With HSE06, we obtain for a neutral nitrogen interstitial defect (N<sub>i</sub>) in Sr<sub>2</sub>MgZn<sub>4</sub>Si<sub>3</sub> in P-4m2 (30-atom cell) a DOS within ~0.4 eV of E<sub>F</sub> of 0.204 states/eV per atom.

Calculations on W<sub>4</sub>Pt<sub>4</sub>AgAu<sub>3</sub> in I4mm with r2SCAN yield a DOS within ~0.4 eV of E<sub>F</sub> of 0.408 states/eV per atom and an enthalpy of mixing ΔH<sub>mix</sub> from the P4/nmm end members WPtAg and WPtAu of -10.88 meV atom⁻¹.

With AM05, we obtain for FePd<sub>3</sub> in C2/m a DOS within ~0.4 eV of E<sub>F</sub> of 0.895 states/eV per atom, a spin polarization near E<sub>F</sub> of -38.40 % and a largest atomic spin magnetic moment of 3.327 μ_B. When FePd3 (AuCu3 type, Pm-3m) is measured, the ordered moment is 2.73 μB (for Fe, literature value, atomic order possibly incomplete).

Calculations on neutral platinum on the silver site (Pt<sub>Ag</sub>) (next to 2 Ag and 10 Pt) in Pt<sub>13</sub>Ag<sub>3</sub> in Amm2 (32-atom cell) with PBEsol yield a DOS within ~0.4 eV of E<sub>F</sub> of 1.290 states/eV per atom.

With AM05, we obtain for a neutral boron interstitial defect (B<sub>i</sub>) in Co<sub>2</sub>AuSe<sub>4</sub> in I4<sub>1</sub>/amd (28-atom cell) a DOS within ~0.4 eV of E<sub>F</sub> of 0.459 states/eV per atom.

With revTPSS, we obtain for ZrVB4 in P6/mmm a DOS within ~0.4 eV of E<sub>F</sub> of 0.338 states/eV per atom.

With HSE06, we obtain for a neutral manganese vacancy (V<sub>Mn</sub>) (site 2 of 2) in CrMn<sub>3</sub>S<sub>6</sub> in R-3 (30-atom cell) a DOS within ~0.4 eV of E<sub>F</sub> of 0.241 states/eV per atom, a spin polarization near E<sub>F</sub> of 89.36 %, a net spin magnetization integrated over the cell of 20 μ_B and a largest atomic spin magnetic moment of 3.823 μ_B.

With PBEsol+U, we obtain for substitutional copper on the magnesium site (Cu<sub>Mg</sub>) in MgTi<sub>2</sub>O<sub>4</sub> in I4<sub>1</sub>/amd (1 in 4) (remark: doubtful: the cells may differ in a second way, such as a distortion that only some of them made, so their differences needn't come from the stated change) a DOS within ~0.4 eV of E<sub>F</sub> of 0.366 states/eV per atom.

Calculations on a neutral Hf vacancy (8-fold site) in Hf5In3 in P63/mcm (32-atom cell) with HSE06 yield a DOS within ~0.4 eV of E<sub>F</sub> of 0.623 states/eV per atom.

With r²SCAN-L, we obtain for CoIn<sub>3</sub> in P4<sub>2</sub>/mnm (remark: doubtful: the average over energy may be far from the value at the Fermi level itself, and can even change the other way) a DOS within ~0.4 eV of E<sub>F</sub> of 0.439 states/eV per atom.

With PBEsol, we obtain for neutral gold on the titanium site (Au<sub>Ti</sub>) (13-fold site) in Ti<sub>4</sub>MnAu<sub>3</sub> in P4/mmm (32-atom cell) a DOS within ~0.4 eV of E<sub>F</sub> of 0.957 states/eV per atom and a spin polarization near E<sub>F</sub> of 0.77 %.

Calculations on C substituting for O in IrO2 in P42/mnm (6.25% C) with PBEsol yield a DOS within ~0.4 eV of E<sub>F</sub> of 0.450 states/eV per atom.

With LDA, we obtain for a neutral scandium vacancy (V<sub>Sc</sub>) in ScZrZn<sub>2</sub> in Fm-3m (32-atom cell) a DOS within ~0.4 eV of E<sub>F</sub> of 0.863 states/eV per atom.

With HSE06, we obtain for substitutional silicon on the gallium site (Si<sub>Ga</sub>) in Mg<sub>5</sub>GaSn in P4/mmm (1 in 8) (remark: doubtful) a DOS within ~0.4 eV of E<sub>F</sub> of 0.234 states/eV per atom.

With mBEEF, we obtain for Lu substituting for In (11-fold site) in Ni2In3 in P-3m1 (1 in 18) a DOS within ~0.4 eV of E<sub>F</sub> of 0.347 states/eV per atom.

Calculations on Nb4Sn3 in I4/mmm with HSE06 yield a DOS within ~0.4 eV of E<sub>F</sub> of 0.445 states/eV per atom.

With PBEsol, we obtain for Ba<sub>2</sub>V<sub>2</sub>O<sub>5</sub> in P4/mmm a DOS within ~0.4 eV of E<sub>F</sub> of 0.510 states/eV per atom.

With HSE06, we obtain for a neutral V vacancy (14-fold site) in Ti4V9 in R-3m (52-atom cell) a DOS within ~0.4 eV of E<sub>F</sub> of 1.008 states/eV per atom.

Calculations on substitutional scandium on the titanium site (Sc<sub>Ti</sub>) in TiRhCu<sub>4</sub> in F-43m (1 in 4) with HSE06 yield a DOS within ~0.4 eV of E<sub>F</sub> of 0.527 states/eV per atom.

With r2SCAN, we obtain for substitutional boron on the carbon site (B<sub>C</sub>) (next to 2 Sc and 4 Ta) in ScTaC<sub>2</sub> in Pmmn (6.25% B) a DOS within ~0.4 eV of E<sub>F</sub> of 0.176 states/eV per atom.

With PBEsol, we obtain for substitutional lithium on the titanium site (Li<sub>Ti</sub>) in B2 TiCo in Pm-3m (1 in 16) a DOS within ~0.4 eV of E<sub>F</sub> of 1.026 states/eV per atom, a spin polarization near E<sub>F</sub> of 13.06 %, a net spin magnetization integrated over the cell of 9.746 μ_B and a largest atomic spin magnetic moment of 0.778 μ_B.

With HSE06, we obtain for substitutional molybdenum on the tungsten site (Mo<sub>W</sub>) in Nb<sub>4</sub>WC<sub>2</sub>N<sub>3</sub> in P-6m2 (1 in 4) a DOS within ~0.4 eV of E<sub>F</sub> of 0.265 states/eV per atom.

With r2SCAN, we obtain for a neutral W-on-Mo antisite (site 1 of 3) in NbWMo6 in P4/mmm (32-atom cell) a DOS within ~0.4 eV of E<sub>F</sub> of 0.473 states/eV per atom.

Calculations on neutral gold on the phosphorus site (Au<sub>P</sub>) in SrAuP in Pmmm (24-atom cell) with WC yield a DOS within ~0.4 eV of E<sub>F</sub> of 0.282 states/eV per atom.